At the SevenNet-l3i5 (machine-learned potential) level, CrMo3N4 in R-3m shows a lowest q = 0 optical phonon frequency ν_opt (minus sign if imaginary) of -221.7 cm-1.